DFT results

When the (010) surface of Ag8Ga7AlSe8S8 (P1) is calculated with r²SCAN, the specific surface energy is 0.4 J/m2.

Measurements on Hf (P63/mmc) find a work function of 3.9 eV (commercially pure, 0.2-3% Zr). When the (11-21) alpha-Hf surface is calculated with r²SCAN, the vacuum work function is 3.4 eV.

When the (001) surface of Bi2OSe2 (P4/nmm) is calculated with band alignment in G0W0 (on r²SCAN's bands), the G₀W₀ ionisation potential (IP) is 6.04 eV and the G0W0 electron affinity of the most stable surface is 4.82 eV.

We ran HSE06+D3 on Ag3SbSe4 (#121) and found that its formation enthalpy is -0.1 eV atom⁻¹.

We ran r²SCAN on the (0001) surface of Ba3Co10O17 (R-3m) and found that its specific surface energy is 0.8 J/m2.

We ran r²SCAN on the (010) Ti3Ta2B6 surface (#65) and found that its adsorption energy E_ads of H at the r2SCAN level is -1.17 eV, its adsorption energy of OH calculated with the r²SCAN functional is -2.374 eV and its ΔE(H*) − ΔE(OH*) computed with r2SCAN is 1.21 eV.

We ran r²SCAN+rVV10 on AgMg2InTe4 (#121) and found that its crystallographic density D_x is 4.83 g/cm^3, its signed distance to the hull of all other phases (positive above) is 9 meV atom⁻¹ and its E_coh is 3.09 eV atom⁻¹.

When pyrite-type ZnSe2 is calculated with LDA, the calculated band gap is 0.6 eV.